DFT results

GeC (P3m1) / r2SCAN / shear modulus (Hill average): 162.9 GPa / Young's modulus (Hill average): 380.0 GPa / elastic constant C11: 429.6 GPa / elastic constant C12: 89.53 GPa / elastic constant C13: 49.81 GPa
Sr₂TiVO₆ (P4/mmm), +1.6% biaxial strain parallel to (100), zero out-of-plane strain / PBE / density of states within about 0.2 eV of the Fermi level: 0.250 states/eV per atom / spin polarisation near the Fermi level: 81.90 % / largest spin moment on one atom: 0.851 μB / energy relative to the unstrained cell: 7.182 meV/atom / mean in-plane stress, positive in tension: 6.165 GPa
Ni₃Sn₄ (C2/m), (001)-plane biaxial strain: +0.5% / PBEsol / density of states within about 0.2 eV of the Fermi level: 0.454 states/eV per atom
fluorite-type NiSi₂ / LDA (remark: without LO-TO splitting) / highest zone-center phonon: 343 cm-1
α-PbF2 (Pnma), +3.6% biaxial strain in the (001) plane, other dimensions held / PET-OMAD-S (machine-learned potential) / energy relative to the unstrained cell: 11.92 meV/atom / mean in-plane stress, positive in tension: 3.073 GPa
AlB3N4 (P3m1), +1% biaxial strain in the (11-20) plane / PBE / hole mass (harmonic mean over directions): 0.955 m_e / energy relative to the unstrained cell: 2.922 meV/atom / mean in-plane stress, positive in tension: 7.426 GPa
TeGeO4 (Cmmm) / PBEsol / electron effective mass: 0.86 m_e
Ti₂ZrWSi₄ (Pm) / PET-OMat-S (machine-learned potential) / volume: 15 Å³/atom
CsCl-type IrZr / PBEsol / formation energy: -0.8 eV/atom
Zr₂N₂O (I4/mmm) / vdW-DF (remark: doubtful) / electron effective mass: 0.37 m_e
ordered Sn₀.₅Ge₀.₄Si₀.₁ (Cm) / revTPSS / density of states within about 0.2 eV of the Fermi level: 0.065 states/eV per atom
ordered Cu₃P₁.₅As₀.₅ (R3̄m) / PBEsol (remark: doubtful) / density of states within about 0.2 eV of the Fermi level: 0.600 states/eV per atom